According to transition-state theory on rev-vdW-DF2//r2SCAN+rVV10, the reaction O-V(NMe2)3* + H2O + H2O → O-V(NMe2)2(OH)* + HNMe2 + H2O (co-reactant's ligand exchange; following O-H* + V(NMe2)4 → O-V(NMe2)3* + HNMe2; the grafted V is bonded to one O of the surface) on α-cristobalite SiO2(101) with 4.9 single silanols per nm² (1.63 nm² cell) (remark: r2SCAN+rVV10 missed its lab check on barriers; the products lie above the transition state; the reference surface isn't in its lowest form; the reference surface relaxed to a lower form) has a log10 of the rate constant of crossing the barrier in s⁻¹ (from the adsorbed state, 100 °C) of 6.5, a log10 of the rate constant of crossing the barrier in s⁻¹ (from the adsorbed state, 200 °C) of 7.1, a log10 of the rate constant of crossing the barrier in s⁻¹ (from the adsorbed state, 300 °C) of 7.5 and a log10 of the rate constant of crossing the barrier in s⁻¹ (from the adsorbed state, 400 °C) of 7.8.
According to transition-state theory on HSE06-D3(BJ)//r2SCAN+rVV10, the reaction N-H* + Al2Me6 → N-Al2Me5* + CH4 (first ligand exchange) on β-Si3N4(0001) with 6.0 NH2 and 6.0 NH per nm² (1.50 nm² cell) (remark: r2SCAN+rVV10 missed its lab check on barriers; a lower path may exist) has a log10 of the rate constant of crossing the barrier in s⁻¹ (from the adsorbed state, 100 °C) of -5.1, a log10 of the rate constant of crossing the barrier in s⁻¹ (from the adsorbed state, 200 °C) of -1.3, a log10 of the rate constant of crossing the barrier in s⁻¹ (from the adsorbed state, 300 °C) of 1.3 and a log10 of the rate constant of crossing the barrier in s⁻¹ (from the adsorbed state, 400 °C) of 3.0.
According to transition-state theory on HSE06-D3(BJ)//r2SCAN+rVV10, the etch step (*Si)SiCl3 + Cl(g) → *Si• + SiCl4(g) (Cl• breaking the last Si-Si back bond; once the site has reacted with 2 HCl) on Si(100)-(2×1):H with one H on each dimer atom (1.18 nm^2 surface supercell) (remark: this method missed its lab check on barriers; a barrierless path may exist; its electronic state is in doubt; semilocal DFT tends to lower or remove radicals' barriers; the path was followed in a higher electronic state) has a log10 of the rate constant of crossing the barrier in s⁻¹ (from the adsorbed state, 25 °C) of 4.2 and a log10 of the rate constant of crossing the barrier in s⁻¹ (from the adsorbed state, 250 °C) of 7.6.
According to transition-state theory on ωB97M-V//r2SCAN+rVV10 with a CCSD(T) cluster correction, the etch step (*Ge)2(*GeH)Ge(SH) + HF(g) + HF(g) → (*Ge)2(*GeH)GeF + HF(g) + H2S(g) (HF replacing SH, with a second HF as the proton's relay) on SH/H-terminated Ge(100)-(2×1), one SH and one H per dimer, with the SH groups all on one side of the row (Ge site with initial Ge–S 2.26 Å and Ge–Ge 2.45/2.46/2.50 Å, 1.28 nm² cell) (remark: r2SCAN+rVV10 missed its lab check on barriers) has a log10 of the rate constant of crossing the barrier in s⁻¹ (from the adsorbed state, 25 °C) of -8.3, a log10 of the rate constant of crossing the barrier in s⁻¹ (from the adsorbed state, 250 °C) of 0.4 and a log10 of the rate constant of crossing the barrier in s⁻¹ (from the adsorbed state, 600 °C) of 5.1.
At the transition-state theory on HSE06-D3(BJ)//r2SCAN+rVV10 level, the reaction SiH4(g) → SiH3* + H* (dissociative adsorption) at the two atoms of one dimer (bare Ge and bare Ge) on bare (2×1) surface of three epitaxial Ge layers on Si(001) (periodic surface cell, 2.36 nm²) (remark: r2SCAN+rVV10 missed its lab check on barriers) shows a log10 of the rate constant of crossing the barrier in s⁻¹ (from the adsorbed state, 800 °C) of 8.5 and a log10 of the rate constant of crossing the barrier in s⁻¹ (from the adsorbed state, 1000 °C) of 9.1.